With DFT (r2SCAN), we obtain for Bi₄O₅F₂ (P2₁) a nearest neighbours (Bi–O) of 2.09 Å and a nearest neighbours (Bi–F) of 2.47 Å. Calculations on Fe2O(CO3)2 (C2/c) with r2SCAN+U+rVV10 yield a nearest neighbours (C–O) of 1.27 Å and a nearest neighbours (Fe–O) of 1.78 Å. With DFT (r2SCAN), we obtain for V₄AuGa (Cmmm) a nearest neighbours (V–V) of 2.55 Å, a nearest neighbours (V–Ga) of 2.69 Å and a nearest neighbours (V–Au) of 2.70 Å. With DFT (r2SCAN), we obtain for YZn2Ge (P4/mmm) a nearest neighbours (Y–Ge) of 2.91 Å and a nearest neighbours (Zn–Zn) of 2.91 Å. With r2SCAN+rVV10, we obtain for FrCdAuS₂ (Cmme) a nearest neighbours (Au–S) of 2.32 Å, a nearest neighbours (Cd–S) of 2.59 Å and a nearest neighbours (Fr–S) of 3.59 Å. Calculations on Sr6TeSe5 (C2/m) with r2SCAN+rVV10 yield a nearest neighbours (Sr–Se) of 3.07 Å and a nearest neighbours (Sr–Te) of 3.24 Å. With DFT (r2SCAN), we obtain for Ni₅Pd₂Pt₂ (C2/m) a nearest neighbours (Ni–Pd) of 2.51 Å, a nearest neighbours (Ni–Pt) of 2.52 Å and a nearest neighbours (Ni–Ni) of 2.53 Å. With r2SCAN+rVV10, we obtain for BiSbAs₂ (Pm) a nearest neighbours (Sb–As) of 2.70 Å and a nearest neighbours (Bi–As) of 2.81 Å. Calculations on TaPt (P4/mmm) with DFT (r2SCAN) yield a nearest neighbours (Pt–Pt) of 2.80 Å and a nearest neighbours (Ta–Ta) of 2.80 Å. Calculations on C10H15LiO2S (P-1) with r2SCAN+rVV10 yield a nearest neighbours (H–C) of 1.08 Å, a nearest neighbours (C–C) of 1.37 Å, a nearest neighbours (C–O) of 1.42 Å, a nearest neighbours (C–S) of 1.72 Å and a nearest neighbours (Li–O) of 1.93 Å. With r2SCAN+rVV10, we obtain for C₅H₅BrCuIN₂ (P2₁/c) a nearest neighbours (Cu–I) of 2.60 Å. Calculations on Sc₁₀As₃Se₃ (P6̄2m) with DFT (r2SCAN) yield a nearest neighbours (Sc–Se) of 2.68 Å, a nearest neighbours (Sc–As) of 2.69 Å and a nearest neighbours (Sc–Sc) of 2.77 Å. Calculations on ScMg₃Pd₂ (Fd3̄m) with DFT (r2SCAN) yield a nearest neighbours (Sc–Pd) of 2.70 Å and a nearest neighbours (Mg–Pd) of 2.77 Å. With DFT (r2SCAN), we obtain for MgZr₃C₂ (P6₃/mmc) a nearest neighbours (Zr–C) of 2.25 Å and a nearest neighbours (Mg–Mg) of 3.34 Å. With DFT (r2SCAN), we obtain for Ti₁₂In₃Sn (Pmmm) a nearest neighbours (Ti–Ti) of 2.63 Å, a nearest neighbours (Ti–In) of 2.95 Å and a nearest neighbours (Ti–Sn) of 2.95 Å. With r2SCAN+U, we obtain for KVP₄O₁₂ (C2/m) a nearest neighbours (P–O) of 1.47 Å, a nearest neighbours (V–O) of 1.96 Å and a nearest neighbours (K–O) of 2.74 Å.